Task: estimate the r2SCAN+U result for triclinic Cr3(P2O7)2 [P-1].
Answer: magnetic polarization J 0.099 T